{"compound": "the reaction Si3H8* → SiH3SiH2SiH2* + H* on Si-terminated C54-TiSi2(111) precovered with 8.8 Si per nm²", "system": "1.36 nm² cell", "method": "rev-vdW-DF2", "remark": "this method missed its lab check on clean surfaces' barriers; it binds differently on the clean surface", "ΔETS relative to the clean surface (gas-phase reference for both) [eV]": 0.94}
{"compound": "reaction H2* → 2 H* on Ir(111) precovered with 2.5 (MeCp) per nm²", "system": "surface cell area 1.61 nm²", "method": "r2SCAN+rVV10//rev-vdW-DF2", "remark": "the same calculation in rev-vdW-DF2 missed its lab check on clean surfaces' barriers; the saddle is mainly another motion than the bond's breaking; the clean surface's cell may differ in width; the clean surface's value is doubtful", "ΔETS relative to the clean surface (gas-phase reference for both) [eV]": 0.25}
{"compound": "HCOOH* dissociation into HCO* and OH* on Rh(111) with 9.9 preadsorbed CO per nm²", "system": "surface cell area 1.01 nm²", "method": "r2SCAN+rVV10//rev-vdW-DF2", "remark": "the same calculation in rev-vdW-DF2 missed its lab check on clean surfaces' barriers; the barrier may be too high, as the path starts above the reactants' lowest state; the slab's lower magnetic state isn't used; the clean surface's value is doubtful", "ΔETS relative to the clean surface (gas-phase reference for both) [eV]": 0.72}
{"compound": "transfer of one hydrogen atom from Co(CH2CHCH2)* to the surface, leaving Co(CH2CHCH)*, on Co/Si-terminated CoSi(100) with Si preadsorbed at an areal density of 15.4 nm⁻²", "system": "surface cell area 1.17 nm²", "method": "optB88-vdW//rev-vdW-DF2", "remark": "the same calculation in rev-vdW-DF2 missed its lab check on clean surfaces' barriers; the surface itself rearranges; the barrier may be too low, as DFT didn't follow the whole path", "ΔETS relative to the clean surface (gas-phase reference for both) [eV]": -0.29}
{"compound": "the reaction BH3* → BH2* + H* on Mo(110) precovered with 1.7 (CH3)3CN per nm²", "system": "1.75 nm² cell", "method": "rev-vdW-DF2", "remark": "this method missed its lab check on clean surfaces' barriers; the clean surface's cell may differ in width", "ΔETS relative to the clean surface (gas-phase reference for both) [eV]": -0.12}
{"compound": "reaction Ru(Me-amd)2(CO)2* → Ru(CH3NC(CH3)NCH2)(Me-amd)(CO)2* + H* on Ru(0001) precovered with 10.1 H per nm²", "system": "1.59 nm² cell, Me-amd: N,N'-dimethylacetamidinate", "method": "r2SCAN+rVV10//rev-vdW-DF2", "remark": "the same calculation in rev-vdW-DF2 missed its lab check on clean surfaces' barriers; the search may have missed a lower arrangement of the layer; it binds differently on the clean surface", "ΔETS relative to the clean surface (gas-phase reference for both) [eV]": 0.92}
{"compound": "the reaction Al(CH3CH(CH2)CH3)3* → Al(CH3CH(CH2)CH3)2* + CH3CH(CH2)CH3* on Al/Ni-terminated NiAl(110) precovered with 3.0 (Cp) per nm²", "system": "1.64 nm² cell", "method": "RPBE//rev-vdW-DF2", "remark": "the barrier may be too high, as the path starts above the reactants' lowest state; the saddle has no imaginary mode on a rigid slab; it binds differently on the clean surface", "ΔETS relative to the clean surface (gas-phase reference for both) [eV]": 2.63}
{"compound": "the reaction SiH4* → SiH3* + H* on Si-terminated CoSi2(111) precovered with 16.1 Si per nm²", "system": "1.12 nm² cell", "method": "optB88-vdW//rev-vdW-DF2", "remark": "the same calculation in rev-vdW-DF2 missed its lab check on clean surfaces' barriers; the clean surface's value is doubtful; it binds differently on the clean surface", "ΔETS relative to the clean surface (gas-phase reference for both) [eV]": 0.70}
{"compound": "the reaction Al(C2H5)3* → Al(C2H5)2* + C2H5* on Al-terminated θ-CuAl2(001) precovered with 2.2 acac per nm²", "system": "1.83 nm² cell, acac: acetylacetonate", "method": "optB88-vdW//rev-vdW-DF2", "remark": "the same calculation in rev-vdW-DF2 missed its lab check on clean surfaces' barriers; the layer has a lower arrangement that the search missed; the surface itself rearranges; the layer rearranges into a higher form than its reference, and a lower one may exist; only an estimate, as no saddle converged; it binds differently on the clean surface; the clean surface's cell may differ in width", "ΔETS relative to the clean surface (gas-phase reference for both) [eV]": 0.44}
{"compound": "reaction RhH(PF3)4* → RhH(PF3)3* + PF3* on Si-terminated MnP-type RhSi(011) (axes b < a < c) precovered with 5.1 I per nm²", "system": "surface cell area 1.58 nm²", "method": "RPBE//rev-vdW-DF2", "remark": "the layer rearranges into a higher form than its reference, and a lower one may exist; the search may have missed a lower arrangement of the layer; the clean surface was searched harder than the layer; it binds differently on the clean surface", "ΔETS relative to the clean surface (gas-phase reference for both) [eV]": 1.29}
{"compound": "the reaction Ti(CH3)2Cp2* → Ti(cyclo[CCHCHCHCH])(CH3)2(Cp)* + H* on Al-terminated Al3Ti(110) precovered with 2.7 CH3CH(CH2)CH3 per nm²", "system": "1.87 nm² cell", "method": "optB88-vdW//rev-vdW-DF2", "remark": "the same calculation in rev-vdW-DF2 missed its lab check on clean surfaces' barriers; the barrier may be too high, as the path starts above the reactants' lowest state; the clean surface's value is doubtful", "ΔETS relative to the clean surface (gas-phase reference for both) [eV]": 0.03}
{"compound": "MoF6* → MoF5* + F* on H-precovered, Si-terminated tetragonal MoSi2(112) (7.3 H/nm²)", "system": "surface cell area 1.24 nm²", "method": "r2SCAN+rVV10//rev-vdW-DF2", "remark": "the same calculation in rev-vdW-DF2 missed its lab check on clean surfaces' barriers; the surface itself rearranges; the layer rearranges into a higher form than its reference, and a lower one may exist; the saddle is mainly another motion than the bond's breaking; the clean surface's value is doubtful", "ΔETS relative to the clean surface (gas-phase reference for both) [eV]": 0.40}
{"compound": "reaction SiH4* → SiH3* + H* on Ni/Si-terminated NiSi(111) precovered with 1.3 (Cp) per nm²", "system": "surface cell area 1.54 nm²", "method": "RPBE//rev-vdW-DF2", "remark": "the barrier may be too low, as DFT didn't follow the whole path; the clean surface's cell may differ in width; the clean surface's value is doubtful; it binds differently on the clean surface", "ΔETS relative to the clean surface (gas-phase reference for both) [eV]": -0.03}
{"compound": "the reaction ScCl* → Sc* + Cl* on Al/Sc-terminated Al3Sc(111) precovered with 12.1 N per nm²", "system": "1.16 nm² cell", "method": "rev-vdW-DF2", "remark": "this method missed its lab check on clean surfaces' barriers; the layer has a lower arrangement that the search missed; the barrier may be too high, as the path starts above the reactants' lowest state; the surface itself rearranges; the layer rearranges into a higher form than its reference, and a lower one may exist; may include a further rebuilding of the surface", "ΔETS relative to the clean surface (gas-phase reference for both) [eV]": -2.38}